First-principles data

r²SCAN predicts that triclinic SnZr7O16 [P1] has a shear modulus of 93 GPa and a Young's modulus of 233 GPa.
r2SCAN+rVV10 gives triclinic Cu3Tb8Te16 [P1] a formation energy of -1.3 eV per atom.
HSE predicts that Cu2ZrCl6 [P1] has a calculated least direct gap of 2.98 eV.
r2SCAN+rVV10 predicts that monoclinic BiSn4In [C2/m] has a formation energy of 0.1 eV per atom.
In experiments on Sr2AlCO3F5 (P21/c), the density is 3.86 g/cm³ (stenonite, monoclinic). HSE gives stenonite (Sr2AlCO3F5) a calculated least direct gap of 7.45 eV, a calculated band gap with spin-orbit coupling of 7.45 eV, a density of 3.79 g/cm³ and an energy above competing phases of -22 meV/atom.
HSE06 (on a learned potential's structures, which DFT didn't relax again where its forces were small, with any size correction from that potential's own relaxations, and in HSE06's lattice) predicts that rhombohedral WLu6O12 [R-3] has a migration barrier for interstitial Cu along the easiest path, by HSE06 of 1.491 eV.
r²SCAN predicts that interstitial Co in Ba2Ru7O18 [P-1] has a volume that one added Co atom takes up of 6.8 Å³ and a change of the cell's net moment with one Co atom added of 0.00 μB.
r²SCAN predicts that rhombohedral Cu3OsMg2 [R-3m] has a volume of 15 Å³ per atom.
r2SCAN+rVV10 gives ThBi [Fm-3m] a shear modulus of 30 GPa and a Young's modulus of 80 GPa.
r2SCAN+rVV10 gives rhombohedral PtGe64 [R-3m] a formation energy of 0.0 eV per atom.
r2SCAN+rVV10 gives LaPt2Si2 [P4/nmm] a volume of 18 Å³ per atom.
the study of a defect (r2SCAN, against HSE06's band edges) gives a Ni interstitial defect (Ni_{i}) in hexagonal Ti3Mg2O8 [P6_3mc] a defect's formation energy in mid-gap, under the growth that favours it of -1.20 eV and an interstitial's formation energy in mid-gap, from its element of -1.20 eV.
PBE0 gives rhombohedral Al31FeO48 [R3] a calculated band gap of 5.0 eV.
r2SCAN+rVV10 gives orthorhombic cesium strontium bromide [Pnma] a magnetic moment of 0.0 μB per atom.
r2SCAN+rVV10 predicts that monoclinic Bi2Gd3O8 [Cm] has a volume of 15 Å³ per atom.
GGA-PBEsol predicts that Sc2MgHf [Pmm2] has a volume of 22 Å³ per atom.
r2SCAN+rVV10 predicts that monoclinic Ti5HfN6 [C2/m] has a volume of 10 Å³ per atom.
r²SCAN gives orthorhombic PtZrGe [Pnma] a bulk modulus of 183 GPa.
an optimally tuned hybrid (PBE-based, with a spin-orbit correction) predicts that ZnGaPS [R3m] has a calculated excess of the least direct gap over the band gap, by the optimally tuned hybrid of 0.04 eV.
r2SCAN+U predicts that the trigonal NiAsO3(0001) surface [P-31m] has a surface energy of 0.7 J/m².
the study of doping limits (r2SCAN, against HSE06's band edges) gives tetragonal In2CuAsTe2 [I-4m2] a n-type doping limit below the conduction-band bottom of -0.27 eV, a p-type doping limit above the valence-band top of -0.03 eV and a higher doping limit of -0.03 eV.
HSEsol predicts that triclinic SnCd15Mg8Se16S8 [P1] has a volume of 26 Å³ per atom.
r²SCAN gives the monoclinic MnMoAs2(101) surface [P2_1/m] (remark: on (101), with the saddle 0.01 eV below the gas) a barrier to splitting gaseous H2O in r2SCAN of 0.00 eV.
r2SCAN+rVV10 predicts that orthorhombic Ga3Co2Lu3 [Cmcm] has a density of 9.78 g/cm³, an energy above competing phases of 25 meV/atom, a cohesive energy of 4.62 eV/atom and a states at Fermi level of 0.58 per eV per atom.